DFT-LDA gives PbHg2STe2 (P3m1) (remark: without LO-TO splitting) a maximum zone-center phonon frequency (no LO-TO splitting) of 169 cm-1.
DFT (PBEsol) predicts that half-Heusler GePtTi (F-43m) ((001) in-plane biaxial strain of -0.8%) (remark: doubtful) has an electron effective mass of 0.51 m0.
DFT (PBEsol) gives FeNiPdPt (P2/m) ([100] axis strained by +4.5%, remaining dimensions unchanged) a magnetization M of 1.1 μ_B/atom.
SevenNet-l3i5 (machine-learned potential) gives C2GeTi (P3m1) an arithmetic mean of the Voigt and Reuss shear moduli of 58.37 GPa, a Young's modulus (Voigt–Reuss–Hill average) of 157.5 GPa, a second-order elastic constant C11 of 285.4 GPa, a second-order elastic constant C12 of 121.7 GPa, a second-order elastic constant C13 of 130.2 GPa and a second-order elastic constant C33 of 237.6 GPa.